DFT results

r2SCAN meta-GGA gives the O-site F dopant in amorphous InGaZnO (In/Ga/Zn = 2/1/1) (charge -1, as a fluoride ion, with two electrons trapped near it, with F bonded to Ga at 1.99 Å, In at 2.22 Å, Zn at 2.24 Å) (remark: a learned potential made the glass) a maximum harmonic wavenumber ν̃_max of the defect atoms, host held fixed of 365 cm-1 and a Bader charge on that F atom of -0.81 e.
r2SCAN meta-GGA predicts that the O-site Cl dopant in amorphous InGaZnO (In/Ga/Zn = 2/1/2) (charge +1, as a chloride ion, with Cl bonded to Ga at 2.31 Å, In at 2.57 Å, In at 2.59 Å, In at 2.69 Å) (remark: a learned potential made the glass) has a maximum harmonic wavenumber ν̃_max of the defect atoms, host held fixed of 299 cm-1 and a Bader charge on that Cl atom of -0.62 e.
r2SCAN meta-GGA gives interstitial O in amorphous In-Ga-Zn oxide (In:Ga:Zn = 10:1:1) (charge -2, as an oxide ion, with O bonded to In at 2.06 Å, In at 2.07 Å, In at 2.16 Å) (remark: a learned potential made the glass) a maximum harmonic wavenumber ν̃_max of the defect atoms, host held fixed of 587 cm-1 and a Bader charge on that O atom of -1.30 e.
r2SCAN meta-GGA predicts that substitutional F on the O site in amorphous Ga-Zn-O (Ga:Zn = 5:1) (q = +1, fluoride, d(F–Ga) = 1.91 Å, 2.08 Å) (remark: a learned potential made the glass) has a maximum harmonic wavenumber ν̃_max of the defect atoms, host held fixed of 456 cm-1 and a Bader charge on that F atom of -0.81 e.
r2SCAN meta-GGA predicts that incorporated water (one molecule, as H2O or two hydroxyls) in amorphous In-Ga-Zn-O with [In]:[Ga]:[Zn] = 5:1:3 (charge 0, as two hydroxyls, with O bonded to Zn at 2.03 Å, In at 2.22 Å, In at 2.31 Å, and O bonded to In at 2.13 Å, In at 2.16 Å, In at 2.43 Å) (remark: a learned potential made the glass) has a maximum harmonic wavenumber ν̃_max of the defect atoms, host held fixed of 3578 cm-1 and a mean QTAIM charge of those O atoms of -1.28 e.
r2SCAN meta-GGA predicts that F on O's site in amorphous In-Ga-Zn oxide (In:Ga:Zn = 2:2:1) (charge -1, as a fluoride ion, with two electrons trapped near it, with F bonded to In at 2.10 Å, In at 2.24 Å) (remark: a learned potential made the glass; in a larger cell the conduction band may take its electrons) has a maximum harmonic wavenumber ν̃_max of the defect atoms, host held fixed of 403 cm-1 and a Bader charge on that F atom of -0.79 e.
r2SCAN meta-GGA predicts that F interstitial in amorphous In-Ga-O (In:Ga = 3:1) (charge -1, as a fluoride ion, with F bonded to Ga at 2.02 Å, In at 2.22 Å, Ga at 2.33 Å) (remark: a learned potential made the glass) has a maximum harmonic wavenumber ν̃_max of the defect atoms, host held fixed of 383 cm-1 and a Bader charge on that F atom of -0.82 e.
r2SCAN meta-GGA predicts that amorphous indium gallium zinc oxide (In:Ga:Zn = 4:1:1 in atomic ratio) with interstitial oxygen (charge -2, as an oxide ion, with O bonded to In at 2.10 Å, In at 2.20 Å, In at 2.20 Å, In at 2.31 Å) (remark: a learned potential made the glass) has a maximum harmonic wavenumber ν̃_max of the defect atoms, host held fixed of 509 cm-1 and a Bader charge on that O atom of -1.30 e.
r2SCAN meta-GGA gives the O-site Cl dopant in amorphous InGaZnO (In/Ga/Zn = 1/2/1) (charge -1, as a chloride ion, with two electrons trapped near it, with Cl bonded to Zn at 2.34 Å, Ga at 2.54 Å, Ga at 2.56 Å, In at 2.80 Å, In at 2.84 Å) (remark: a learned potential made the glass; in a larger cell the conduction band may take its electrons; the ion has left its site, so it's more like an interstitial near a neutral vacancy) a maximum harmonic wavenumber ν̃_max of the defect atoms, host held fixed of 301 cm-1 and a Bader charge on that Cl atom of -0.68 e.
r2SCAN meta-GGA predicts that interstitial O in amorphous In-Ga-Zn oxide (In:Ga:Zn = 2:3:1) (charge -2, as an oxide ion, with O bonded to Zn at 1.88 Å, Zn at 1.89 Å, Ga at 1.94 Å) (remark: a learned potential made the glass) has a maximum harmonic wavenumber ν̃_max of the defect atoms, host held fixed of 604 cm-1 and a Bader charge on that O atom of -1.33 e.
r2SCAN meta-GGA predicts that substitutional Cl at the O site in amorphous In<sub>2</sub>O<sub>3</sub> (charge +1, as a chloride ion, with Cl bonded to In at 2.38 Å, In at 2.45 Å, In at 2.81 Å, In at 2.82 Å) (remark: a learned potential made the glass) has a maximum harmonic wavenumber ν̃_max of the defect atoms, host held fixed of 392 cm-1 and a Bader charge on that Cl atom of -0.65 e.
r2SCAN meta-GGA predicts that the O-site N dopant in amorphous InGaZnO (In/Ga/Zn = 1/1/2) (charge -1, as a nitride ion, with N bonded to Zn at 1.88 Å, Zn at 1.94 Å, Zn at 2.01 Å, In at 2.05 Å) (remark: a learned potential made the glass) has a maximum harmonic wavenumber ν̃_max of the defect atoms, host held fixed of 645 cm-1 and a Bader charge on that N atom of -1.48 e.
r2SCAN meta-GGA gives chlorine interstitial in low-density a-InGaZnO<sub>4</sub> with a density of 5.53 g cm⁻³ (charge -1, as a chloride ion, with Cl bonded to Zn at 2.32 Å) (remark: a learned potential made the glass) a maximum harmonic wavenumber ν̃_max of the defect atoms, host held fixed of 223 cm-1 and a Bader charge on that Cl atom of -0.70 e.
r2SCAN meta-GGA predicts that the O-site F dopant in amorphous InGaZnO (In/Ga/Zn = 3/2/1) (charge -1, as a fluoride ion, with two electrons trapped near it, with F bonded to In at 2.14 Å, In at 2.23 Å, In at 2.45 Å) (remark: a learned potential made the glass; in a larger cell the conduction band may take its electrons) has a maximum harmonic wavenumber ν̃_max of the defect atoms, host held fixed of 343 cm-1 and a Bader charge on that F atom of -0.81 e.
r2SCAN meta-GGA gives amorphous indium gallium zinc oxide (In:Ga:Zn = 4:2:3 in atomic ratio) with interstitial chlorine (charge -1, as a chloride ion, with Cl bonded to Zn at 2.39 Å, In at 2.78 Å, In at 2.82 Å) (remark: a learned potential made the glass) a maximum harmonic wavenumber ν̃_max of the defect atoms, host held fixed of 234 cm-1 and a Bader charge on that Cl atom of -0.68 e.
r2SCAN meta-GGA predicts that substitutional F on the O site in amorphous In-Ga-O (In:Ga = 1:1) (q = +1, fluoride, d(F–Ga) = 2.07 Å, d(F–In) = 2.19 Å) (remark: a learned potential made the glass) has a maximum harmonic wavenumber ν̃_max of the defect atoms, host held fixed of 334 cm-1 and a Bader charge on that F atom of -0.80 e.
r2SCAN meta-GGA predicts that interstitial O in amorphous In-Ga-Zn oxide (In:Ga:Zn = 3:1:1) (charge -2, as an oxide ion, with O bonded to Ga at 1.91 Å, Ga at 2.01 Å, In at 2.17 Å, In at 2.34 Å) (remark: a learned potential made the glass) has a maximum harmonic wavenumber ν̃_max of the defect atoms, host held fixed of 611 cm-1 and a Bader charge on that O atom of -1.32 e.
r2SCAN meta-GGA predicts that amorphous indium gallium zinc oxide (In:Ga:Zn = 1:3:6 in atomic ratio) with interstitial oxygen (charge -2, as an oxide ion, with O bonded to Ga at 1.82 Å, Ga at 2.04 Å, In at 2.15 Å) (remark: a learned potential made the glass) has a maximum harmonic wavenumber ν̃_max of the defect atoms, host held fixed of 666 cm-1 and a Bader charge on that O atom of -1.32 e.
r2SCAN meta-GGA predicts that interstitial F in amorphous In-Ga-Zn oxide (In:Ga:Zn = 5:1:6) (charge -1, as a fluoride ion, with F bonded to Zn at 1.98 Å, Zn at 2.02 Å) (remark: a learned potential made the glass) has a maximum harmonic wavenumber ν̃_max of the defect atoms, host held fixed of 390 cm-1 and a Bader charge on that F atom of -0.80 e.
r2SCAN meta-GGA gives substitutional F on the O site in amorphous In-Ga-O (In:Ga = 1:5) (charge -1, as a fluoride ion, with two electrons trapped near it, with F bonded to Ga at 2.04 Å, Ga at 2.23 Å, Ga at 2.35 Å) (remark: a learned potential made the glass; in a larger cell the conduction band may take its electrons) a maximum harmonic wavenumber ν̃_max of the defect atoms, host held fixed of 279 cm-1 and a Bader charge on that F atom of -0.81 e.
r2SCAN meta-GGA predicts that F interstitial in amorphous In-Zn-O (In:Zn = 1:3) (fluoride-type F with three Zn nearest neighbors (2.09, 2.10, 2.21 Å), defect in the -1 state) (remark: a learned potential made the glass) has a maximum harmonic wavenumber ν̃_max of the defect atoms, host held fixed of 320 cm-1 and a Bader charge on that F atom of -0.81 e.
r2SCAN meta-GGA gives the O-site N dopant in amorphous InGaZnO (In/Ga/Zn = 1/1/4) (charge -1, as a nitride ion, with N bonded to Ga at 1.90 Å, Zn at 1.91 Å, Zn at 1.95 Å, In at 2.15 Å) (remark: a learned potential made the glass) a maximum harmonic wavenumber ν̃_max of the defect atoms, host held fixed of 684 cm-1 and a Bader charge on that N atom of -1.56 e.
r2SCAN meta-GGA gives substitutional F on the O site in amorphous In-Zn-O (In:Zn = 2:1) (fluoride-type F with three In nearest neighbors (2.19, 2.30, 2.33 Å), defect in the +1 state) (remark: a learned potential made the glass) a maximum harmonic wavenumber ν̃_max of the defect atoms, host held fixed of 361 cm-1 and a Bader charge on that F atom of -0.80 e.
r2SCAN meta-GGA gives incorporated water (one molecule, as H2O or two hydroxyls) in amorphous In-Ga-Zn-O with [In]:[Ga]:[Zn] = 3:1:2 (charge 0, as two hydroxyls, with O bonded to Ga at 1.86 Å, Zn at 2.02 Å, and O bonded to In at 2.11 Å, In at 2.33 Å) (remark: a learned potential made the glass) a maximum harmonic wavenumber ν̃_max of the defect atoms, host held fixed of 3774 cm-1 and a mean QTAIM charge of those O atoms of -1.28 e.